Computed values

Compound, Case, Functional, Result
the first transition state in the aqueous cleavage of the Ti-O bond of TiF3-OTi(OH)3 (a cluster model of TiO2) by F⁻, "3 further explicit waters, etchant at 1 mol/L, a path on which the metal first binds the new group; at this point: Ti-F forms and H transfer", ωB97M-V/SMD//B3LYP-D4, bond order (Wiberg) of the Ti–O linkage to the departing fragment 0.69; Wiberg index for the partially formed Ti-F bond 0.13
third transition state in the aqueous cleavage of the Ti-O bond of Ti(OSiH3)2(OH)-OSiH3 (a cluster model of a silicate of Ti) by HF2⁻, "3 further explicit waters, etchant at 1 mol/L, a path on which the metal first binds the new group; at this point: H transfer", ωB97M-V/SMD//B3LYP-D4, bond order (Wiberg) of the Ti–O linkage to the departing fragment 0.41; IAO charge on the central Ti atom 1.53 e; net atomic charge of the leaving O from IAO population analysis -0.94 e
the fourth intermediate in the aqueous cleavage of the Ti-O bond of Ti(OSiH3)2(OH)-OSiH3 (a cluster model of a silicate of Ti) by H2O2 (keeping its O-O bond), "3 further explicit waters, etchant at 1 mol/L, a path on which the metal first binds the new group; at this point: with the bond whole and a new group other than water on the metal", ωB97M-V/SMD//B3LYP-D4, bond order (Wiberg) of the Ti–O linkage to the departing fragment 0.74; IAO charge on the central Ti atom 1.43 e; net atomic charge of the leaving O from IAO population analysis -0.94 e